At the HSE level, elpasolite Cs2NaScF6 [Fm-3m, #225] shows a volume of 17.7 Å^3/atom.